Simulation summary

[r2SCAN] amorphous phase of In-Ga-Zn-O with 3:1:1 cation stoichiometry, O atom (bonded to 2 In and 1 Ga; 2.68 Å from the defect) at interstitial H (charge -1; as H on metal; nearest metals Zn at 1.6 Å, In at 2.0 Å, In at 2.7 Å, Ga at 3.1 Å and In at 3.4 Å) (remark: not checked against measurements; a learned potential made the glass; usually not the lowest form at this charge; without the cell's charged background, about 0.2 eV higher per unit of positive charge; with the core hole its sign may differ): O 1s binding energy shift without final-state effects, relative to the O average in the defect-free film = -0.53 eV, initial-state O 1s core-level binding energy shift relative to the same atom in the defect-free structure = -0.20 eV
[PBEsol on rescaled r2SCAN geometries] palladium (Pd) [Fm-3m], one iodine atom captured by a single vacancy, iodine uptake from HI with H2 evolution, at a site bordered by 12 Pd, counting the cost of creating the vacancy (remark: not checked against measurements; run without spin, though r2SCAN would give the crystal moments): solution energy without ZPE correction = 0.26 eV, E_sol incl. r2SCAN ZPE = 0.27 eV
[r2SCAN] oxygen vacancy near the a-Hf0.5Zr0.5O2/a-SiO2 interface, 0.3 Å into the amorphous Hf0.5Zr0.5O2 from interface 1, total charge +2, reaction: H in the O vacancy + H on a nearby anion → the vacancy + H2 (remark: one path at one site in one model; may include a change elsewhere in the stack; more than one step, with one saddle converged; not checked against measurements): forward reaction barrier = 2.03 eV, activation energy of the reverse reaction = 1.70 eV
[dielectric-dependent r2SCAN hybrid on r2SCAN geometries] AlSb [F-43m], Cu on Al's site at the Al core of the 30° Shockley partial, Burgers vector 1/6⟨112⟩, line along ⟨110⟩, glide plane (111), core structure: glide set, with its core atoms paired along the line, one defect per 17.5 Å of line (remark: the same calculation in r2SCAN missed its lab check in Si): defect–dislocation binding energy at midgap EF, q = 0 at the core and q = -2 in the bulk, positive for attraction = 0.31 eV
[PBE0-D3(BJ) on r2SCAN+rVV10 geometries] sp²-bonded amorphous phase of BN, reaction B-N + HBr → B-Br + H-N of one molecule with one B-N bond, for one 1.44 Å B–N bond chosen for its low-energy transition state, attacked B coordinated by 3 N, leaving N by 3 B, B–N–B angles 106° and 112° to that bond (remark: the glass is a bond-switching model; the molecule falls apart with no barrier; the attacked bond doesn't fully break): calculated Eg (supercell, Γ, product state) = 4.02 eV
[HSE06] oxygen vacancy with incorporated sulfur near the interface between amorphous HfO2 and the amorphous In2O3 beneath it, d_int = 2.4 Å (in a-In2O3, from interface #1) (remark: one site in one model; the passivant doesn't stay bonded at the defect): total spin magnetisation in charge state +6 = 0.00 μ_B, shortest bond length of the S atom, to O, charge state +6 = 1.487 Å, intrinsic atomic orbital (IAO) partial charge of S in charge state +6 = 1.77 e
[RPBE//rev-vdW-DF2] reaction Ni(CH2CHCH2)(Cp)* → Ni(CH2CCH2)(Cp)* + H* on Si-terminated NiSi2(111) precovered with 2.6 N(CH3)2 per nm², 1.15 nm² surface supercell (remark: the clean surface's value is doubtful; it binds differently on the clean surface): transition-state destabilisation relative to the clean surface, both energies referenced to the gas (positive = less stable) = 1.88 eV
[optB88-vdW//rev-vdW-DF2] adsorbed Ni(CH2CHCH2)2 on NiSi(111) (mixed Ni/Si termination, CH3 precoverage 5.2 nm⁻²), 1.16 nm² surface supercell (remark: the same calculation in rev-vdW-DF2 missed its lab check on clean surfaces; it binds differently on the clean surface): ΔΔE_ads vs. clean surface (positive = weaker binding) = 2.60 eV
[PBE0-D3(BJ)//ωB97X-D3(BJ)] the gas-phase protolysis Ta(OH)2Cl3 + H2O → Ta(OH)3Cl2 + HCl (remark: the same calculation in ωB97M-V missed its lab check on activation energies; the saddle lies below the separated products): activation enthalpy at 298 K relative to the separated reactants on the singlet surface = -2.0 kJ/mol
[PBEsol ΔSCF on r2SCAN+rVV10 geometries] adsorbate-free Ti(0001), C atom (in C5H14NSi; bonded to 2 H and N, and to 3 Ti of the surface) of reacted SiMe3(NMe2) (split into C5H14NSi (on Ti) and H (on Ti)), adsorbed at a surface density of 0.84 × 10¹⁴ per cm² (remark: its lab check passed, but had no case like this; other products may be lower): BE(C 1s) relative to the Fermi edge with single-line experimental calibration = 285.16 eV
[PBE0-D3(BJ)/SMD//B3LYP-D4] reaction of HBr with GaCl2(H2O)–AsH2 (model compound for GaAs) that cleaves the Ga–As linkage in aqueous solution, with 3 extra waters treated explicitly, 1 mol L⁻¹ preassembled etchant, metal first coordinates the incoming group (remark: this method missed its lab check; includes the metal's uptake of water; the metal may hold too few waters): ΔG(separated reactants → TS1) at 25 °C for Ga–O cleavage with Ga–Br formation and H transfer = 37.8 kJ/mol, Gibbs free energy of the first intermediate (bond intact, new non-water ligand on the metal) relative to the separated reactants at 25 °C = -16.0 kJ/mol, relative Gibbs energy of TS2 (hydrogen transfer, 25 °C, separated reactants as zero) = 23.8 kJ/mol
[RPBE] indium phosphide (InP) [F-43m], ordered Ge-for-In substitution (1 per 8 In sites), neutral In7GeP8 supercell, space group F-43m, (111)[11-2] shear, all other stress components relaxed (remark: not checked against measurements; earlier instabilities weren't tested): ideal shear strength τ_max (first peak of true stress vs. strain) = 3.67 GPa, γ_eng at τ_peak = 35 %, solute-induced relative change in the ideal shear strength (ISS) of the host = -16.7 %
[HSE06] monoclinic hafnium oxide, Ti-F pair (Ti_Hf–F_i), charge -2, spin 1/2, about C1 symmetry, nucleus: F with 3 Hf at 2.19 to 2.37 Å and 5 O at 2.28 to 2.52 Å, part of the defect, 3.25 Å from the atom with the most spin (remark: in a test radical the isotropic part was over 25% off the all-electron value): ¹⁹F principal hyperfine coupling constant (smallest in magnitude) = -3.67 MHz, middle-magnitude ¹⁹F HFC tensor principal component = -4.83 MHz, largest-magnitude principal value of the ¹⁹F hyperfine tensor = 5.00 MHz, core contribution to the ¹⁹F Fermi-contact hyperfine coupling = -0.97 MHz
[PBEsol] rhodium (Rh) [Fm-3m], W solute atom at the (111) surface, unreconstructed stepped (332) surface, 12.3 Å wide terraces, close-packed B steps with triangular microfacets, one first-layer Rh at the terrace center replaced by W every 8.0 Å parallel to the step: local magnetic moment on W = 0.0 μ_B
[optB88-vdW on rev-vdW-DF2 geometries] bare Cu(110) substrate, ordered monolayer of the amine C8H19N (R-NH2 → RNH2*, R = octyl) (remark: this kind of calculation missed its lab check): most stable coverage by energy per molecule (among 3.72, 4.46 and 5.58) = 3.72 molecules/nm²
[r2SCAN] aluminum (Al) [Fm-3m], vacancy-mediated Co diffusion, on the Al sublattice, in a pair with one Al vacancy: Co magnetic moment in the lowest-energy configuration = 0 μ_B, defect-induced volume change upon relaxation, lowest-energy state = -15.2 Å^3, shortest Co–Al interatomic distance in the most stable configuration = 2.59 Å
[r2SCAN] ZrSiO4 [I41/amd], vacancy of O next to interstitial H, charge -3, C1 symmetry, local vibrational mode: the highest of 3, mainly a stretch of Zr-H: H→D isotope shift of the defect's harmonic vibrational frequency = -475.2 cm^-1, harmonic H/D frequency ratio with the defect's H replaced by D = 1.402
[optB86b-vdW on r2SCAN geometries] ditantalum nitride (Ta2N) [P-31m], vacancy-mediated In diffusion, Ta-substitutional, in a pair with V_Ta, rich limits at Δμi = 0 or zero vacancy formation energy, whichever is reached first, without other compounds (remark: the same calculation in r2SCAN missed its lab check; diffusion in real samples may be far faster): activation energy of diffusion with equilibrium vacancies, Ta-rich = 6.08 eV, activation energy of diffusion with equilibrium vacancies, N-rich = 4.53 eV
[HISS] InGaZnO4 [P2/m], W on In's site next to interstitial O, with its cations ordered, on the In site with 6 O neighbours at a mean 2.19 Å, net spin 1 μB at charge +2 and 0 μB at charge +1, in a metastable form at charge +1 (remark: one charge is never the lowest (negative U); from an extrapolated curve; such barriers missed their lab check, and real ones can be far lower): height of the crossing point above the initial-state minimum in the configuration coordinate diagram, hole capture at q = +1 = 0.00 eV
[r2SCAN] AlN (wurtzite), Ca content 8.33% and Ti content 8.33% of cation sites, -2% biaxially strained (0001) film, disorder represented by a single Al40Ca4Ti4N48 SQS, concerted polarization flip through the flat-layered hexagonal structure (remark: the same calculation in r2SCAN+rVV10 missed its lab check; real films switch at far lower fields): forward-switching intrinsic Ec, from the steepest gradient of the energy–polarization path = 41.3 MV/cm, backward-switching intrinsic Ec, from the steepest gradient of the energy–polarization path = 39.9 MV/cm
[r2SCAN+rVV10 with spin–orbit coupling] 2% biaxially compressed free-standing ML 2H-WS2 containing one Ti_W defect (remark: such values missed their lab check): (0/−) CTL above the VBM = 0.56 eV, (0/−) CTL below the CBM = 1.20 eV, (0/-1) charge transition level relative to the vacuum level = -5.09 eV, (−/2−) CTL above the VBM = 1.50 eV, (−/2−) CTL below the CBM = 0.26 eV, (-1/-2) charge transition level relative to the vacuum level = -4.15 eV
[PBEsol] transport of a substitutional S atom with an accompanying vacancy on the Al sublattice along the Σ3 (112)[1-10] symmetric tilt grain boundary of CsCl-prototype IrAl (remark: not checked against measurements): activation energy for migration along [1-10] = 2.91 eV, activation energy for migration along [11-1] = 3.65 eV, excess migration barrier over bulk for the easiest direction = 0.78 eV, migration barrier in the easiest direction minus the bulk's, plus the segregation energy = -0.08 eV
[r2SCAN ΔSCF on r2SCAN+rVV10 geometries] Cu2O(111) (clean surface), Cl atom (bonded to Cu of the surface) of reacted Si(nPr)Cl3 (split into C3H7Cl2Si (on Cu and O) and Cl (on Cu)), adsorbed at a surface density of 0.81 × 10¹⁴ per cm² (remark: not checked against measurements; another termination may be more stable; the surface is metastable, as it has a lower form; includes a rearrangement of the slab; other products may be lower): core-level Cl 2p3/2 binding-energy shift relative to Cl bonded to Si in gaseous Si(nPr)Cl3 = -3.02 eV, initial-state part of the Cl 2p3/2 shift (relative to Cl bonded to Si in gaseous Si(nPr)Cl3) = -0.79 eV, final-state (screening) part of the Cl 2p3/2 shift (relative to Cl bonded to Si in gaseous Si(nPr)Cl3) = -2.23 eV
[PBEsol on HSE06 geometries] α-alumina [R-3c], N-Si pair (NO–SiAl), charge -1, spin 1/2, about C1 symmetry, nucleus: Al with 5 O at 1.87 to 2.01 Å and 1 N at 1.92 Å, 3.25 Å from the atom with the most spin (remark: this charge is never the stable one; the isotropic part lacks core polarization): isotropic hyperfine parameter a for ²⁷Al = 27.4 MHz, ²⁷Al anisotropic hyperfine constant b (A∥ = a + 2b) = 0.89 MHz